Computed values

K4CoP2S8 [P-1, #2] was studied in HSE06 hybrid DFT, where its calculated band gap equals 3.03 eV.
Within HSE06 hybrid DFT, CuNb3Se6 [P6_3/mcm, #193] is found to have a calculated band gap of 0.00 eV.
RbKIn2I4 [P2/m, #10] was studied in HSE06 hybrid DFT, where its calculated band gap equals 3.12 eV.
PbBeGeO4 [Cm, #8] was studied in HSE06 hybrid DFT, where its calculated band gap equals 5.16 eV.
Within r2SCAN meta-GGA, Ca2ScZn3 [Cmmm, #65] is found to have a calculated band gap of 0.00 eV.
Within HSE06 hybrid DFT, Yb2CrH6 [Fm-3m, #225] is found to have a calculated band gap of 1.11 eV.
Within HSE06 hybrid DFT, CsRbAl2Br8 [R-3] is found to have a calculated band gap of 5.69 eV.
LaAlWO6 [P312, #149] was studied in HSE06 hybrid DFT, where its calculated band gap equals 4.60 eV.
ZrFeIn5 [P4/mmm, #123] was studied in r2SCAN meta-GGA, where its calculated band gap equals 0.00 eV.
Cd3PCl3 [Pnma, #62] was studied in HSE06 hybrid DFT, where its calculated band gap equals 2.84 eV. In the lab, Cd3PCl3 (phase not stated) shows an optical gap of 2.7 eV (UV-visible absorption).
Within HSE06 hybrid DFT, Y2I3 [C2/m, #12] is found to have a calculated band gap of 0.95 eV.
Within GW (G0W0 from r2SCAN), MgSiAsP [I2_12_12_1, #24] is found to have a calculated band gap of 2.24 eV.
Within HSE06 hybrid DFT, Sc4PdGe3 [Pmm2] is found to have a calculated band gap of 0.00 eV.
Mg2Pt4Ga3 [Cmce, #64] was studied in r2SCAN meta-GGA, where its calculated band gap equals 0.00 eV.
Ba2HfTiO6 [Fm-3m, #225] was studied in HSE06 hybrid DFT, where its calculated band gap equals 3.99 eV. In experiments on BaHf0.5Ti0.5O3 (alloy, amorphous), the optical gap is 4.6 eV (film, spectroscopic ellipsometry).
Within HSE06 hybrid DFT, NaMgMn2O4 [P-1, #2] is found to have a calculated band gap of 2.81 eV.
cubic perovskite lanthanum manganite was studied in HSE06 hybrid DFT, where its calculated band gap equals 0.00 eV. Measurements on LaMnO3 (Pnma) find a band gap of 1.1 eV (approximate value).
C9H11Cu2N15 [P-1, #2] was studied in HSE06 hybrid DFT, where its calculated band gap equals 3.13 eV.
Li2MgVF6 [R3, #146] was studied in HSE06 hybrid DFT, where its calculated band gap equals 4.32 eV.
Within r2SCAN meta-GGA, CaMg [Pm-3m, #221] is found to have a calculated band gap of 0.00 eV.
Ba4AlP4 [P42/nmc] was studied in HSE06 hybrid DFT, where its calculated band gap equals 0.00 eV.
SrGaTeO5 [C2/c] was studied in HSE06 hybrid DFT, where its calculated band gap equals 0.00 eV.
K2CdGeTe4 [I-42m] was studied in r2SCAN+rVV10, where its calculated band gap equals 0.70 eV.
Within HSE06 hybrid DFT, LuScCCl2 [P3m1, #156] is found to have a calculated band gap of 1.64 eV.